Calculated properties

rhombohedral IMo3S3 (No. 148), iodine-site selenium, 1 out of 4 by r2SCAN+SOC => ΔE_sub 0.12 eV
Cs2InF5 (P4/mmm), Rb substituting for Cs, 1 in 8 by DFT (r2SCAN) => ΔE_sub 0.18 eV
orthorhombic As3In8PSb4 (No. 25), indium-site magnesium (site 8 of 8), 1 out of 16 by GAM (remark: doubtful: it includes the strain energy of another functional's geometry) => ΔE_sub 0.69 eV
trigonal HgLaPd (No. 157), palladium-site zinc (next to 6 Hg and 3 La), 1 out of 9 by hybrid DFT (HSE06) => ΔE_sub 0.89 eV
Hf4ZnGeC2 (P-6m2), Ti substituting for Hf (site 2 of 2), 1 in 16 by DFT (PBEsol) => ΔE_sub 0.08 eV
ZrNiSi (P4/nmm), Al substituting for Ni, 1 in 8 by SOGGA => ΔE_sub 0.57 eV
tetragonal GeLa2Ni4P3 (No. 115), germanium-site silicon, 1 out of 4 by optB88-vdW (remark: doubtful: it includes the strain energy of another functional's geometry) => ΔE_sub -0.22 eV
tetragonal InPd5Se (No. 123), selenium-site bromine, 1 out of 4 by PET-OMat-S (machine-learned potential) => ΔE_sub 1.51 eV